According to r²SCAN+rVV10, Li3LaTe3 (R-3) has a La 5d orbital occupancy per atom of 1.9, a La 4f orbital occupancy per atom of 0.2, a mean energy of the filled lanthanum 4f states measured from the valence band edge of -0.78 eV, a Te 5s orbital occupancy per atom of 1.7, a mean energy of the filled tellurium 5s states measured from the valence band edge of -9.77 eV and a Te 5p orbital occupancy per atom of 5.0.